NbVNi in Amm2, Ta substituting for V (site 1 of 3), 1 in 12 by GGA-PBEsol -> substitution energy E_sub 0.66 eV
(010) Au3Cu2In surface in Cmmm, d_slab = 19.4 Å by r²SCAN+SOC -> E_vac − EF 4.64 eV